Calculated properties

* HfMn2Sb2 (I4/mmm): HSEsol lowest q = 0 optical phonon frequency ν_opt (minus sign if imaginary) 69.50 cm⁻¹
* α-As: DFT-LDA lowest q = 0 optical phonon frequency ν_opt (minus sign if imaginary) 165.2 cm⁻¹
* delafossite CuInO2 (R-3m), ε_[1-100] = -1.5%, uniaxial: GGA-PBEsol lowest q = 0 optical phonon frequency ν_opt (minus sign if imaginary) 121.6 cm⁻¹
* Sc2OsNi (P4/mmm): GGA-PBEsol lowest q = 0 optical phonon frequency ν_opt (minus sign if imaginary) 148.3 cm⁻¹
* C10H10Cl4N2Pt (C2/m), under 1 GPa pressure: r²SCAN+D3(BJ) lowest q = 0 optical phonon frequency ν_opt (minus sign if imaginary) 53.28 cm⁻¹
* Sc4BiSe3 (I4/mmm): GGA-PBEsol lowest q = 0 optical phonon frequency ν_opt (minus sign if imaginary) 47.88 cm⁻¹
* Cr8Co (I4/mmm): MEAM (force field) lowest q = 0 optical phonon frequency ν_opt (minus sign if imaginary) 86.95 cm⁻¹
* RuPtRhAl (F-43m): r²SCAN lowest q = 0 optical phonon frequency ν_opt (minus sign if imaginary) 72.48 cm⁻¹
* Ti3NbMo4 (P4/mmm): PET-OMat-S (machine-learned potential) lowest q = 0 optical phonon frequency ν_opt (minus sign if imaginary) 105.7 cm⁻¹
* MgRuNi2C (P4/mmm): GGA-PBEsol lowest q = 0 optical phonon frequency ν_opt (minus sign if imaginary) 142.0 cm⁻¹
* YFe2C2 (I4/mmm): r²SCAN lowest q = 0 optical phonon frequency ν_opt (minus sign if imaginary) 117.8 cm⁻¹
* Mg2LiCd3Cu2 (C222): SevenNet-l3i5 (machine-learned potential) lowest q = 0 optical phonon frequency ν_opt (minus sign if imaginary) 31.29 cm⁻¹
* C3H3IN2O3 (P21/m): rVV10 lowest q = 0 optical phonon frequency ν_opt (minus sign if imaginary) 35.46 cm⁻¹
* CrFe2Pt (I-4m2): SevenNet-l3i5 (machine-learned potential) lowest q = 0 optical phonon frequency ν_opt (minus sign if imaginary) -31.01 cm⁻¹
* Ni2ZnSn4 (R-3m): PET-OMat-S (machine-learned potential) lowest q = 0 optical phonon frequency ν_opt (minus sign if imaginary) 61.78 cm⁻¹
* ordered Ru2Si0.5Ge0.5 (Pmn21): GGA-PBEsol lowest q = 0 optical phonon frequency ν_opt (minus sign if imaginary) 98.09 cm⁻¹